compound; case; theory; remark; E_TS − E_IS, with the adsorbed state as initial state (IS) [eV]
amorphous Si₃N₄ film surface with NH₂ and NH site densities of 4.3 and 4.3 nm⁻², respectively; "reaction APTES → SiC9H23NO3* (in which the surface's N-Si bond parts; APTES = (3-aminopropyl)triethoxysilane), surface cell area 1.16 nm²"; HSE06-D3(BJ)//r2SCAN+rVV10; "r2SCAN+rVV10 missed its lab check on barriers; crowded by its periodic images; its edge-sharing tetrahedra may be unusually reactive; one patch of a glass that a learned potential made; the slab has a lower form"; 1.54